{"compound": "I-42d CuAlTe2(110)/C2/m As2Te3(201) heterojunction", "method": "r²SCAN+rVV10 with HSE06 band edges", "valence band lineup (CuAlTe2 measured from As2Te3) [eV]": 0.231, "conduction band lineup (CuAlTe2 measured from As2Te3) [eV]": 1.68}
{"compound": "R-3m Ba2PCl(0001)/R-3c Al2O3(0001) heterojunction", "method": "r²SCAN+rVV10 with HSE06 band edges", "valence band lineup (Ba2PCl measured from Al2O3) [eV]": 4.70, "conduction band lineup (Ba2PCl measured from Al2O3) [eV]": -1.68}